Crystal & Symmetry & Method & Remark & Formation energy [eV/atom] \\
\hline
Mn2 Sn2 Yb1 & No. 139 & r²SCAN & not the ground state; doubtful & -0.35 \\
Rh3CoCu6Al2 & Cm & HSE & - & -0.35 \\
C3 Lu1 Sc3 & No. 9 & DFT-LDA & doubtful: it includes the strain energy of another functional's geometry & -0.51 \\
Sr10N4SeS3 & P1 & HSE & - & -1.23 \\
ordered Ba0.2Sr0.8O & No. 12 & r²SCAN & - & -2.96 \\
Ni1 Ru2 Ti1 & No. 123 & LAK & - & -0.29 \\
S1 Sc6 Sn1 Te4 & No. 12 & OFR2 & - & -1.26 \\
C4 Cr1 Hf1 Nb2 & No. 12 & GGA-PBEsol & - & -0.49 \\
ordered Cd0.2Zn0.8Se & No. 119 & optB88-vdW & doubtful: it includes the strain energy of another functional's geometry & -0.67 \\
ordered Sr0.25Ca0.75Cu & No. 156 & r2SCAN+SOC & doubtful: it includes the strain energy of another functional's geometry & -0.09 \\
Li6 Ta7 & No. 166 & GGA-PBEsol & - & 0.46 \\
Co1 Fe3 Ni7 Pt1 & No. 25 & HSE & doubtful: it includes the strain energy of another functional's geometry & -0.30 \\
F6 In1 Sb1 & No. 148 & RPA@r2SCAN & - & -2.29 \\
Ca1 N2 Ti1 & No. 122 & HSE & doubtful: it includes the strain energy of another functional's geometry & -1.46 \\
Cu6 Nb1 Ti5 & No. 71 & vdW-DF3-opt2 & doubtful: it includes the strain energy of another functional's geometry & -0.07 \\
Bi1 In1 Sn1 & No. 215 & TM & doubtful: it includes the strain energy of another functional's geometry & 0.12 \\